Task: estimate the r2SCAN+rVV10 result for Sr₅PbSe₆ [C2/m].
Answer: electron effective mass m* 0.42 m₀

Q: What does r2SCAN give for K₂PbCuF₈ [P-1]?
A: The electron effective mass m* is 1.90 m₀.

Q: What does r2SCAN give for RbZnBP₂O₈ [P-1]?
A: The electron effective mass m* is 0.57 m₀.

Task: estimate the r2SCAN+U result for KBaMnO₄ [Pnma].
Answer: electron effective mass m* 3.70 m₀